First-principles data

Zn4AuAgZr2 (Amm2, #38) | PBEsol | volume 17 Å³ per atom
(11-20)-oriented FeTaB4 surface (P6/mmm, #191), 7.7 Å thin film | HSE06 (remark: doubtful: it includes the strain energy of another functional's geometry) | surface energy 2.1 J/m²
Au7Zn2Ga2 (Imm2), (010) surface, 6.2 Å film | HSE06 | density of states within about 0.2 eV of the Fermi level 0.231 states/eV per atom
HfZr2Ru3 (P-3m1), (10-10) surface, 11.8 Å film | WC | density of states within about 0.2 eV of the Fermi level 0.472 states/eV per atom
(001)-oriented Co3Fe4 surface (I4/mmm, #139), 9.8 Å thin film | PBEsol | work function 4.1 eV
Ru2Cr (C2/m, #12) | PBEsol | bulk modulus 316 GPa
YAg9Bi2 (P-1), neutral Bi vacancy, 36-atom cell, from the pure elements | vdW-DF2 (remark: doubtful: it includes the strain energy of another functional's geometry) | formation energy -0.3 eV
zircon-type HfSiO4, vanadium replacing hafnium, doped with 12.5% vanadium | HSE06 | theoretical widest gap near the Fermi level 3.551 eV | theoretical gap between filled and empty levels 3.551 eV | net spin moment of the cell 1 μB | largest spin moment on one atom 0.961 μB; vs measured: undoped HfSiO4 (amorphous): band gap 6.0 eV